DFT results

We ran HSE06 on monoclinic Cs2Si2Se5 (space group C2/c) and found that its calculated lowest direct bandgap is 3.19 eV.